First-principles data

When the (10-10) surface of Ti2NbRu6Al3 (space group P-3m1) (7.4 Å film) is calculated with r2SCAN+SOC, the density of states within about 0.2 eV of the Fermi level is 0.676 states/eV per atom. We ran r2SCAN on the (11$\bar{2}$0) Ni$_2$AgCuIn$_2$ surface (space group P3m1) (8.7 Å film) and found that its density of states within about 0.2 eV of the Fermi level is 0.566 states/eV per atom. We ran r2SCAN+D3(BJ)-ATM on TiNbWAl (space group P4mm) and found that its density of states within about 0.2 eV of the Fermi level is 0.525 states/eV per atom and its mean Fermi velocity is 2.780 10⁵ m/s. When the (101) SrCu$_4$Sn$_2$ surface (space group I4/mcm) (5.6 Å film) is calculated with HSE06, the density of states within about 0.2 eV of the Fermi level is 0.390 states/eV per atom. We ran OFR2 on TaWN (space group P4/nmm) and found that its density of states within about 0.2 eV of the Fermi level is 0.261 states/eV per atom. When the (10-10) surface of Pt2Ag (space group P-3m1) (11.9 Å film) is calculated with r2SCAN, the density of states within about 0.2 eV of the Fermi level is 0.913 states/eV per atom. When Tm$_2$Pd$_2$In (space group P4/mbm) is calculated with HSE06, the density of states within about 0.2 eV of the Fermi level is 0.491 states/eV per atom, the spin polarisation near the Fermi level is 3.45 % and the largest spin moment on one atom is 2.004 μB. When the (100) YScSb surface (space group P4/nmm) (10.7 Å film) is calculated with HSE06, the density of states within about 0.2 eV of the Fermi level is 0.771 states/eV per atom.